DFT results

crystal & symmetry & system & functional & remark & result \\
\hline
Ru₂NdP₂(001) slab & I4/mmm & terminated by half a layer of Nd over P & r2SCAN meta-GGA & - & work function φ 2.26 eV \\
ordered Hf$_{0.5}$Zr$_{0.5}$O$_2$ & Pc & Si$_{Hf}$-Si$_{Hf}$ complex, atomically ordered alloy & r2SCAN meta-GGA & the host may rearrange around Si_Hf–Si_Hf(+2) & double donor level (+/2+) above E$_v$ 0.17 eV \\
yavapaiite-type BaGe(PO$_4$)$_2$ & - & K$_{Ba}$ center, under the most favorable growth conditions for the defect & r2SCAN with HSE06 band edges & further charges may be stable & formation energy ΔE$_f$ with the Fermi level at the center of the bandgap -0.69 eV \\
Ca2ZnN2 & I4/mmm & Mn on Zn's site & r2SCAN with HSE06 band edges & further charges may be stable & donor level (0/+) above E$_v$ 0.43 eV; donor ionization energy (0/+) 1.22 eV; acceptor ionization energy (-/0) 1.20 eV; acceptor level (-/0) below E$_c$ 0.45 eV \\
alumotantite (AlTaO$_4$) & - & H$_{i}$ center, under the most favorable growth conditions for the defect & r2SCAN with HSE06 band edges & further charges may be stable & formation energy (charge +1, Fermi level at VBM) -2.42 eV; formation energy (charge 0, Fermi level at VBM) 2.04 eV; formation energy (charge -1, Fermi level at VBM) 7.33 eV \\
CaAl$_2$O$_4$ & P2$_1$/m & Ca$_{i}$ center & r2SCAN with HSE06 band edges & further charges may be stable & emission linewidth at 300 K for hole capture by the +1 charge state 0.60 eV \\
Zr$_2$N$_2$Se & P6$_3$/mmc & Fe$_{Zr}$ center & r2SCAN with HSE06 band edges & further charges may be stable & acceptor ionization energy (-/0) 0.22 eV; acceptor level (-/0) below E$_c$ 0.94 eV \\
MgGeN$_2$ & Cm & C$_{N}$ center, Wyckoff position 2a (0.2, 0, 0.09) & r2SCAN with HSE06 band edges & - & N$_{unpaired}$ (q = 0) 1; N$_{unpaired}$ (q = -1) 0.00 \\
BaVOF$_4$ & Fdd2 & - & r2SCAN+U & - & nearest-neighbour V–O distance 1.61 Å; nearest-neighbour V–F distance 1.90 Å; nearest-neighbour Ba–F distance 2.66 Å \\
tetragonal LaOF & - & V$_{La}$ center, under the most favorable growth conditions for the defect & r2SCAN with HSE06 band edges & - & formation energy ΔE$_f$ with the Fermi level at the center of the bandgap 0.87 eV \\
O1-NiO2 & P-3m1 & (0001) surface, ending in O over Ni, from the bulk band edges & HSE06 hybrid DFT & - & electron affinity (EA) 6.92 eV \\
zinc-blende BeSe & F-43m & interstitial H & HSE06 hybrid DFT & - & transition level (-/+) above E$_v$ 1.71 eV; transition level (-/+) below E$_c$ 1.79 eV \\
VCr$_2$AlB$_4$ & Pmmm & (001) face, top layer a half layer of Al, then Cr & r2SCAN meta-GGA & - & work function φ 4.20 eV \\
La3Si3Cl2 & C2/m & (51-2) surface, ending in SiCl over La2Si2Cl & r2SCAN+rVV10 & - & scalar surface stress ½ Tr f (positive if tensile) 0.7 N/m \\
Nd$_2$AuP$_2$O & C2/m & (010) face, top layer Nd$_2$AuP$_2$O, then Nd$_2$AuP$_2$O & r2SCAN meta-GGA & - & surface energy γ 1.17 J/m^2 \\
AgNbO(SeO$_3$)$_2$ & Cmcm & neutral V$_{O}$ center, 8g site at (0.15, 0.04, 0.25), under O-rich conditions & r2SCAN+rVV10 & - & formation energy before relaxation 2.57 eV; variation of the total magnetic moment 0.0 μ_B \\
Sr$_3$Rh$_8$B$_6$ & Fmmm & (001) face, top layer a half layer of Rh, then Sr & r2SCAN meta-GGA & - & work function φ 3.12 eV \\
LiEu$_4$(CN$_2$)$_3$I$_3$ & P6$_3$/mmc & (11$\bar{2}$1) face, top layer N, then I, from the bulk band edges & r2SCAN meta-GGA & - & electron affinity (EA) 2.40 eV \\
CaLu$_{1.5}$Al$_{0.5}$O$_4$ & Pnma & randomly substituted solid solution & r2SCAN meta-GGA & - & average lutetium–oxygen nearest-neighbour (NN) separation 2.22 Å; average aluminum–oxygen nearest-neighbour (NN) separation 2.02 Å \\
BiAsN & Cm & (001) face, top layer N, then N, from the bulk band edges & HSE06 hybrid DFT & - & ionisation energy 3.83 eV \\
AgInSeS & Cc & V$_{Se}$ center, under the most favorable growth conditions for the defect & r2SCAN+rVV10 with HSE06 band edges & - & formation energy (charge +2, Fermi level at VBM) 1.27 eV; formation energy (charge 0, Fermi level at VBM) 1.72 eV; formation energy (charge -1, Fermi level at VBM) 3.06 eV; formation energy (charge -2, Fermi level at VBM) 4.76 eV \\
Hg$_2$CdSe$_2$S & Cmc2$_1$ & (100) face, top layer HgSe, then CdS & r2SCAN+rVV10 & - & change in distance of the outermost Hg atoms from the slab midplane on relaxation -0.54 Å; change in distance of the outermost Se atoms from the slab midplane on relaxation 0.19 Å \\
Si & - & In$_{Si}$-Zn$_{Si}$ complex & r2SCAN meta-GGA & - & binding energy E$_b$ for (In$_{Si}$-Zn$_{Si}$)′ from In$_{Si}$′ + Zn$_{Si}^{×}$ (positive if bound) 1.07 eV \\
SbB2O4F & P32 & (11-20) surface, ending in F (out of OF) over B (out of SbB2), O, Sb, half a plane of O and O, from the bulk band edges & r2SCAN meta-GGA & - & ionisation energy 7.45 eV \\